Simulation summary

amorphous HfO2 with 6.7×10¹⁴ OH/cm², reaction O-H* + Hf(NMe2)4 → O-Hf(NMe2)3* + HNMe2 (Hf(NMe2)4 = tetrakis(dimethylamido)hafnium) at a full inhibitor layer of iodoethane (bound by EtI → C2H5* + I*; 1.7 per nm²), less one molecule per cell,, 1.19 nm² cell, gas at 10 Pa
functional: transition-state theory on HSE06-D3(BJ)//r2SCAN+rVV10
remark: not checked against measurements; one patch of a glass that a learned potential made; other bonds change too; with estimated vibrations
lg(r_net / s⁻¹) per site, competing pathways excluded, T = 150 °C: 4.1
lg(r_net / s⁻¹) per site, competing pathways excluded, T = 250 °C: 4.1
lg(r_net / s⁻¹) per site, competing pathways excluded, T = 350 °C: 3.7

low-density amorphous structure of InGaZnO4 at 4.75 grams per cubic centimetre, O atom (bonded to 3 Ga; 3.94 Å from the defect) at interstitial H (charge +1; as a hydroxyl; nearest metals Ga at 2.4 Å, Ga at 2.6 Å, Zn at 2.7 Å, Zn at 2.9 Å and In at 3.2 Å)
functional: r²SCAN
remark: not checked against measurements; a learned potential made the glass; without the cell's charged background, about 0.2 eV higher per unit of positive charge; with the core hole its sign may differ
initial-state O 1s core-level shift (CLS) from the mean O binding energy in the defect-free film: 0.34 eV
initial-state ΔBE(O 1s) vs. the same atom without the defect: 0.18 eV

gaseous TiOI2⁻, doublet, anion of: diiodooxotitanium
functional: ωB97X-D3(BJ)
Ti–O separation: 1.625 Å
center-to-ligand Ti-I separation: 2.693 Å
θ_I-Ti-I: 122 deg
∠I–Ti–O: 119 deg

atomic F adsorbed on α-cristobalite SiO2(101) with 4.9 single silanols per nm², coverage 0.61 per nm², reacted: HF (with H from the surface, unbound)
functional: ωB97M-V//r2SCAN+rVV10
remark: the same calculation in r2SCAN+rVV10 missed its lab check; other products may be lower
reaction energy for chemisorption from the gas, with reaction at the surface (negative = exothermic): -0.93 eV

extra Cu atom in hydrogenated amorphous silicon carbide (SiC:H) with 42% H, charge +1, mean over cells
functional: RPA on r2SCAN's orbitals
remark: not checked against measurements; the glass is a bond-switching model; from 1 of 3 cells
correction to the r2SCAN migration barrier, 10 Å from the minimum-energy site: -0.10 eV

P on As's site in free-standing monolayer arsenene (buckled honeycomb)
functional: r2SCAN+rVV10
favored charge state with the Fermi energy at the gap centre: 0.00 e

Sc-doped polar orthorhombic (Pca2_1) HfO2 with Sc on 6.25% of cation sites, compensating vacancies on 1.56% and uncompensated vacancies on 3.12% of the O sites, stress-free, one quasi-random Hf30Sc2O61 cell, uniform polarization reversal through the tetragonal structure
functional: r²SCAN
remark: not checked against measurements
polarization switching barrier: 64.9 meV per formula unit
E_reversed − E_initial (dopants fixed in place): 14.6 meV per formula unit
spontaneous polarization Ps (half the switched charge along c): 48.1 μC/cm²

4H-SiC (P63mc), As on Si's site next to Mg on Si's site, 4H polytype, charge +1, Cs symmetry, local vibrational mode: the 3rd highest of 4, mostly of atoms other than the defect's Mg, in a phonon gap
functional: r²SCAN
remark: its lab check passed, but had no case like this
harmonic vibrational frequency: 662 1/cm
harmonic vibrational wavenumber after ²⁴Mg → ²⁶Mg substitution of the defect Mg atom: 661 1/cm
harmonic wavenumber for ¹²C → ¹³C isotopic substitution at a site 2.10 Å from the Mg atom of the defect: 647 1/cm

SbBr3 adsorbed on hydroxylated α-Al2O3(0001), with 15.3 bridging OH per nm², coverage 0.73 per nm², intact
functional: r2SCAN+rVV10
net atoms-in-molecules (Bader) charge on the adsorbate: -0.13 e
vacuum level shift ΔE_vac due to adsorption: 1.98 eV

TiSi (Pnma), freestanding NW (wire axis ∥ [100], D = 0.42 nm), 6 atoms per repeat, as Ti3Si3
functional: RPBE on rescaled r2SCAN geometries
remark: partly reconstructed from the ideal cut
N(EF) (with broadening, EF within the gap): 0.0132 states/(eV atom)

atomic O adsorbed on Pt(111)
functional: rev-vdW-DF2
remark: this method missed its lab check
ΔE_form (ref. H2O(g) and H2(g)): 1.08 eV

solid W(C5H4tBu)2O, molecular crystal, space group C2/c, 2 formula units per primitive cell, hypothetical packing copied from the Mo analogue
functional: r2SCAN+rVV10//rev-vdW-DF2
remark: the same calculation in rev-vdW-DF2 missed its lab check on differences between like compounds
energy of sublimation in the static-lattice approximation: 131.6 kJ mol⁻¹
ΔH_sub(298 K) estimated as ΔE_static − 2RT: 126.6 kJ mol⁻¹

hydroxylated monoclinic ZrO2(-111), with 4.5 bridging OH per nm², surface Zr atom (bonded to 8 O; 1.9 Å below the adsorbate-free surface's top heavy atom) beside intact adsorbed HCOOH, coverage 0.75 per nm²
functional: PBEsol ΔSCF on r2SCAN+rVV10 geometries
remark: its lab check passed, but had no case like this; its calibration, in a metal, may not carry over; at best metastable, as a reacted form is lower; a bond of the surface opens; less sure for a transition metal in a compound
Zr 3d5/2 BE (vs. E_vac of the adsorbate-free surface, one-point calibration to experiment): 185.98 eV

β-Ga2O3 (C2/m), point defect As_O, on the O site with 4 Ga neighbours at a mean 2.01 Å, net spin 1 μB at charge +4 and 0 μB at charge +3
functional: HISS
remark: it has rearranged away from the named sites; one charge is never the lowest (negative U); an unsure charge correction; the host also self-traps holes; such values missed their lab check
vertical emission energy for recombination of a valence band hole with the defect in charge state +3: 0.62 eV
vertical valence-band-to-defect transition energy, initial charge +4: 4.00 eV

reaction Ni(acac)2* + H* → Ni(acac)* + Hacac* on Ni/Si-terminated NiSi(111) precovered with 2.6 H per nm², 1.54 nm² cell, Hacac: acetylacetone (enol), acac: acetylacetonate
functional: optB88-vdW//rev-vdW-DF2
remark: the same calculation in rev-vdW-DF2 missed its lab check on clean surfaces' barriers; the layer rearranges into a higher form than its reference, and a lower one may exist; only an estimate, as no saddle converged
Ea relative to separately adsorbed reactants: 1.26 eV

gas-phase negative ion formation via e⁻ + HfCl2(OH)2 → HfCl(OH)2 + Cl⁻
functional: r2SCAN-D4//ωB97X-D3(BJ)
remark: not checked against measurements
thermodynamic energy threshold E_thr at 0 K: 1.74 eV

Si (Fd-3m), Bi substituting for Si at an intrinsic stacking fault (ISF) on (111), charge 0, with its carrier, as in a heavily doped crystal
functional: HSE06 on r2SCAN geometries (VASP)
remark: not checked against measurements; the cell has little or no gap
segregation energy at the site closest to the fault plane (negative = bound): -0.104 eV

CH2C(O)CHCCH on the Sc/Si-terminated ScSi(010) surface (c < a < b setting)
functional: RPBE//rev-vdW-DF2
remark: the same calculation in rev-vdW-DF2 missed its lab check
ΔE_form with CH4, H2O and H2 gases as the energy reference: 6.36 eV

LaMgSi2 (I41/amd), r2SCAN structure
functional: HSE06
ρ₀λ product along a (constant mean free path approximation): 27.0 ×10⁻¹⁶ Ω m²
ρλ along the c axis at constant λ: 56.6 ×10⁻¹⁶ Ω m²
ρ×λ figure of merit (constant mean free path, from the isotropic average of the conductivity tensor): 32.7 ×10⁻¹⁶ Ω m²

an adlayer of atomic F on Rh(211), 1.07 nm² cell
functional: optB88-vdW//rev-vdW-DF2
remark: lies above a mixture of thinner and denser layers in rev-vdW-DF2
average formation energy per adsorbate with respect to F2 gas, 11.2 adsorbates/nm²: -2.55 eV

Nb7Ru6B8 (P6/m), r2SCAN structure
functional: r2SCAN with spin–orbit coupling
mean Fermi velocity vF: 2.88 ×10⁵ m/s

surface step H2* + Cl* → HCl* + H* over Al/Ni-terminated NiAl(110)
functional: rev-vdW-DF2
remark: not checked against measurements
reaction energy for separately adsorbed reactants and products: 0.55 eV

Ru(chd)(CO)2 adsorbed on Ru(0001), chd: 1,3-cyclohexadiene
functional: rev-vdW-DF2
remark: this method missed its lab check
formation energy w.r.t. Ru(s) + CH4(g) + H2O(g) + H2(g): 7.03 eV

two H at a single O vacancy site in amorphous Ga Zn oxide with Ga and Zn in the atomic ratio 5:1
functional: HSE06
remark: a learned potential made the glass; not checked against measurements; the RPA puts such levels lower in energy
standard deviation of the (+2/0) charge transition level over sites: 0.24 eV
SD of the (+2/0) CTL over sites, with any downhill hop taken in both charge states: 0.31 eV